Simulation summary

bare tetragonal SrTiO3(001), TiO2-ended, ordered monolayer of the amine C4H11N (R-NH2 → RNH2*, R = butyl), areal density 4.95 nm⁻², 3-molecule supercell by r2SCAN+rVV10 on rev-vdW-DF2 geometries (remark: not checked against measurements) -> average reaction energy per adsorbate (uncoated surface and gas as reference, negative = favourable) -1.41 eV
unmodified RuO2 (110) surface, ordered monolayer of the amine C18H39N (R-NH2 → RNH2*, R = octadecyl), areal density 5.1 nm⁻², 2-molecule supercell by optB88-vdW on rev-vdW-DF2 geometries (remark: not checked against measurements; r2SCAN+rVV10's magnetism here may be an artefact; without spin, though the layer may be magnetic) -> average reaction energy per adsorbate (uncoated surface and gas as reference, negative = favourable) -3.42 eV
unmodified MgO (100) surface, ordered monolayer of C6H6O (R-OH → RO* + H*, R = phenyl, H* on a surface anion), areal density 3.79 nm⁻², 2-molecule supercell by optB88-vdW on rev-vdW-DF2 geometries (remark: not checked against measurements; protons moved, so the layer isn't quite the equation's product) -> average reaction energy per adsorbate (uncoated surface and gas as reference, negative = favourable) -1.33 eV
unmodified GaN (10-10) surface, ordered monolayer of the phosphonic acid C11H23O3P (R-PO(OH)2 → RPO3H* + H*, R = undec-10-enyl, H* on a surface anion), areal density 4.06 nm⁻², 2-molecule supercell by optB88-vdW on rev-vdW-DF2 geometries (remark: not checked against measurements; protons moved, so the layer isn't quite the equation's product) -> average reaction energy per adsorbate (uncoated surface and gas as reference, negative = favourable) -5.60 eV
pristine (010) surface of β-Ga2O3, ordered monolayer of C6H6O (R-OH → RO* + H*, R = phenyl, H* on a surface anion), areal density 2.91 nm⁻², 2-molecule supercell by r2SCAN+rVV10 on rev-vdW-DF2 geometries (remark: not checked against measurements; the uncoated surface has a lower, rebuilt form) -> average reaction energy per adsorbate (uncoated surface and gas as reference, negative = favourable) -2.52 eV
Ni(111) (clean surface), ordered monolayer of the thiol C12H10S (R-SH → RS* + ½ H2, R = biphenyl-4-yl), areal density 3.21 nm⁻², 1-molecule supercell by BEEF-vdW on rev-vdW-DF2 geometries (remark: not checked against measurements) -> average reaction energy per adsorbate (uncoated surface and gas as reference, negative = favourable) -1.71 eV, bare-surface work function Φ0 5.27 eV
bare Ru(0001), ordered monolayer of the phosphonic acid C6H2F5O3P (R-PO(OH)2 → RPO3H* + ½ H2, R = pentafluorophenyl), 3.17 molecules per nm², 2 per cell by optB88-vdW on rev-vdW-DF2 geometries (remark: not checked against measurements) -> average reaction energy per adsorbate (uncoated surface and gas as reference, negative = favourable) -2.73 eV
Au(111) (clean surface), ordered monolayer of the carboxylic acid C12H24O3 (R-COOH → RCOO* + ½ H2, R = 11-hydroxyundecyl), areal density 4.58 nm⁻², 1-molecule supercell by rev-vdW-DF2 (remark: not checked against measurements; without the herringbone reconstruction) -> average reaction energy per adsorbate (uncoated surface and gas as reference, negative = favourable) -0.67 eV, reaction energy per unit area relative to the uncoated surface and gas-phase molecules (negative = favorable) -3.1 eV/nm², bare-surface work function Φ0 5.44 eV
Nb(110) (clean surface), ordered monolayer of the carboxylic acid C13H26O2 (R-COOH → RCOO* + ½ H2, R = dodecyl), areal density 3.72 nm⁻², 2-molecule supercell by BEEF-vdW on rev-vdW-DF2 geometries (remark: not checked against measurements; a carboxylate has bent over, and binds through its carbon too) -> average reaction energy per adsorbate (uncoated surface and gas as reference, negative = favourable) -3.45 eV
bare monoclinic ZrO2(-111) substrate, ordered monolayer of the carboxylic acid C7HF5O2 (R-COOH → RCOO* + H*, R = pentafluorophenyl, H* on a surface anion), areal density 3.38 nm⁻², 3-molecule supercell by optB88-vdW on rev-vdW-DF2 geometries (remark: not checked against measurements) -> average reaction energy per adsorbate (uncoated surface and gas as reference, negative = favourable) -2.92 eV
Ti(0001) (clean surface), ordered monolayer of the amine C8H19N (R-NH2 → RNH2*, R = octyl), areal density 5.39 nm⁻², 2-molecule supercell by optB88-vdW on rev-vdW-DF2 geometries (remark: not checked against measurements; r2SCAN+rVV10's magnetism here may be an artefact; without spin, though the layer may be magnetic) -> average reaction energy per adsorbate (uncoated surface and gas as reference, negative = favourable) -1.82 eV
bare Co(0001), ordered monolayer of the alcohol C10H5F17O (R-OH → RO* + ½ H2, R = 1H,1H,2H,2H-perfluorodecyl), 2.72 molecules per nm², 1 per cell by r2SCAN+rVV10 on rev-vdW-DF2 geometries (remark: not checked against measurements) -> average reaction energy per adsorbate (uncoated surface and gas as reference, negative = favourable) -1.60 eV, bare-surface work function Φ0 5.11 eV
unmodified RuAl (110) surface, ordered monolayer of the carboxylic acid C13H23F3O2 (R-COOH → RCOO* + ½ H2, R = 12,12,12-trifluorododecyl), areal density 3.99 nm⁻², 1-molecule supercell by BEEF-vdW on rev-vdW-DF2 geometries (remark: not checked against measurements; r2SCAN+rVV10's magnetism here may be an artefact) -> average reaction energy per adsorbate (uncoated surface and gas as reference, negative = favourable) -1.97 eV, bare-surface work function Φ0 4.91 eV
uncovered (110) surface of SnO2 with the rutile structure, ordered monolayer of the carboxylic acid C3H6O2 (R-COOH → RCOO* + H*, R = ethyl, H* on a surface anion), areal density 3.11 nm⁻², 2-molecule supercell by r2SCAN+rVV10 on rev-vdW-DF2 geometries (remark: not checked against measurements; sensitive to the slab's thickness) -> average reaction energy per adsorbate (uncoated surface and gas as reference, negative = favourable) -2.76 eV
bare tetragonal W2N(001), of the β-Mo2N type, ordered monolayer of the thiol C4H10S (R-SH → RS* + ½ H2, R = butyl), 3.64 molecules per nm², 2 per cell by r2SCAN+rVV10 on rev-vdW-DF2 geometries (remark: not checked against measurements; the uncoated surface has a lower, rebuilt form) -> average reaction energy per adsorbate (uncoated surface and gas as reference, negative = favourable) -2.68 eV
bare Al(111), ordered monolayer of the phosphonic acid C12H24F3O3P (R-PO(OH)2 → RPO3H* + ½ H2, R = 12,12,12-trifluorododecyl), 4.84 molecules per nm², 1 per cell by BEEF-vdW on rev-vdW-DF2 geometries (remark: not checked against measurements; a thicker slab binds a little more weakly) -> average reaction energy per adsorbate (uncoated surface and gas as reference, negative = favourable) -2.76 eV
Ta(110) (clean surface), ordered monolayer of the carboxylic acid C3H6O2 (R-COOH → RCOO* + ½ H2, R = ethyl), areal density 5.21 nm⁻², 2-molecule supercell by BEEF-vdW on rev-vdW-DF2 geometries (remark: not checked against measurements; a carboxylate has bent over, and binds through its carbon too) -> average reaction energy per adsorbate (uncoated surface and gas as reference, negative = favourable) -2.73 eV
Cu(100) (clean surface), ordered monolayer of the phosphonic acid C12H24F3O3P (R-PO(OH)2 → RPO3H* + ½ H2, R = 12,12,12-trifluorododecyl), areal density 4.51 nm⁻², 2-molecule supercell by BEEF-vdW on rev-vdW-DF2 geometries (remark: not checked against measurements) -> average reaction energy per adsorbate (uncoated surface and gas as reference, negative = favourable) -2.01 eV, bare-surface work function Φ0 4.73 eV
clean α-Al2O3(1-102) surface, ordered monolayer of the carboxylic acid C5H10O2 (R-COOH → RCOO* + H*, R = butyl, H* on a surface anion), areal density 2.74 nm⁻², 2-molecule supercell by BEEF-vdW on rev-vdW-DF2 geometries (remark: not checked against measurements) -> average reaction energy per adsorbate (uncoated surface and gas as reference, negative = favourable) -2.75 eV
Ir(111) (clean surface), ordered monolayer of the thiol C6H6S (R-SH → RS* + ½ H2, R = phenyl), areal density 5.24 nm⁻², 2-molecule supercell by r2SCAN+rVV10 on rev-vdW-DF2 geometries (remark: not checked against measurements; a thicker slab probably binds a little more strongly) -> average reaction energy per adsorbate (uncoated surface and gas as reference, negative = favourable) -1.80 eV
bare Rh(111), ordered monolayer of the carboxylic acid C12H25NO2 (R-COOH → RCOO* + ½ H2, R = 11-aminoundecyl), 5.36 molecules per nm², 1 per cell by r2SCAN+rVV10 on rev-vdW-DF2 geometries (remark: not checked against measurements) -> average reaction energy per adsorbate (uncoated surface and gas as reference, negative = favourable) -1.93 eV, bare-surface work function Φ0 5.25 eV
Ag(111) (clean surface), ordered monolayer of the carboxylic acid C7H5F9O2 (R-COOH → RCOO* + ½ H2, R = 1H,1H,2H,2H-perfluorohexyl), areal density 2.78 nm⁻², 1-molecule supercell by r2SCAN+rVV10 on rev-vdW-DF2 geometries (remark: not checked against measurements) -> average reaction energy per adsorbate (uncoated surface and gas as reference, negative = favourable) -0.91 eV, bare-surface work function Φ0 4.53 eV
unmodified AlN (10-10) surface, ordered monolayer of the phosphonic acid C10H6F17O3P (R-PO(OH)2 → RPO3H* + H*, R = 1H,1H,2H,2H-perfluorodecyl, H* on a surface anion), areal density 3.24 nm⁻², 1-molecule supercell by optB88-vdW on rev-vdW-DF2 geometries (remark: not checked against measurements; protons moved, so the layer isn't quite the equation's product) -> average reaction energy per adsorbate (uncoated surface and gas as reference, negative = favourable) -7.95 eV
adsorbate-free hexagonal-phase La2O3(0001), ordered monolayer of the sulfonic acid C4H10O3S (R-SO3H → RSO3* + H*, R = butyl, H* on a surface anion), areal density 2.99 nm⁻², 2-molecule supercell by rev-vdW-DF2 (remark: not checked against measurements; includes a rearrangement of the surface) -> average reaction energy per adsorbate (uncoated surface and gas as reference, negative = favourable) -2.80 eV, reaction energy per unit area relative to the uncoated surface and gas-phase molecules (negative = favorable) -8.4 eV/nm²
uncovered (110) surface of GeO2 with the rutile structure, ordered monolayer of the sulfonic acid C10H5F17O3S (R-SO3H → RSO3* + H*, R = 1H,1H,2H,2H-perfluorodecyl, H* on a surface anion), areal density 2.8 nm⁻², 1-molecule supercell by optB88-vdW on rev-vdW-DF2 geometries (remark: not checked against measurements; sensitive to the slab's thickness) -> average reaction energy per adsorbate (uncoated surface and gas as reference, negative = favourable) -3.57 eV
uncovered (110) surface of TiO2 with the rutile structure, ordered monolayer of the carboxylic acid C7H5F9O2 (R-COOH → RCOO* + H*, R = 1H,1H,2H,2H-perfluorohexyl, H* on a surface anion), areal density 2.09 nm⁻², 2-molecule supercell by BEEF-vdW on rev-vdW-DF2 geometries (remark: not checked against measurements; sensitive to the slab's thickness) -> average reaction energy per adsorbate (uncoated surface and gas as reference, negative = favourable) -1.87 eV
Mo(110) (clean surface), ordered monolayer of the phosphonic acid C7H9O3P (R-PO(OH)2 → RPO3H* + ½ H2, R = benzyl), areal density 4.09 nm⁻², 2-molecule supercell by r2SCAN+rVV10 on rev-vdW-DF2 geometries (remark: not checked against measurements) -> average reaction energy per adsorbate (uncoated surface and gas as reference, negative = favourable) -3.42 eV, bare-surface work function Φ0 4.77 eV
unmodified NiAl (110) surface, ordered monolayer of the sulfonic acid C12H26O3S (R-SO3H → RSO3* + ½ H2, R = dodecyl), areal density 3.46 nm⁻², 2-molecule supercell by optB88-vdW on rev-vdW-DF2 geometries (remark: not checked against measurements) -> average reaction energy per adsorbate (uncoated surface and gas as reference, negative = favourable) -3.32 eV
bare TiC(100), ordered monolayer of the thiol C6H6S (R-SH → RS* + ½ H2, R = phenyl), 3.06 molecules per nm², 2 per cell by rev-vdW-DF2 (remark: not checked against measurements) -> average reaction energy per adsorbate (uncoated surface and gas as reference, negative = favourable) -1.19 eV, reaction energy per unit area relative to the uncoated surface and gas-phase molecules (negative = favorable) -3.6 eV/nm², bare-surface work function Φ0 4.69 eV
Pt(111) (clean surface), ordered monolayer of the phosphonic acid C11H25O4P (R-PO(OH)2 → RPO3H* + ½ H2, R = 11-hydroxyundecyl), areal density 5 nm⁻², 1-molecule supercell by optB88-vdW on rev-vdW-DF2 geometries (remark: not checked against measurements; includes a rearrangement of the surface) -> average reaction energy per adsorbate (uncoated surface and gas as reference, negative = favourable) -2.28 eV